Calculated properties

[DFT-HSE06] mercury indium sulfide thiospinel, neutral S(Hg) defect, cell size N_atoms = 28: average outward displacement of the defect's nearest neighbors = -0.077 Å, maximum host-atom displacement Δr_max = 0.415 Å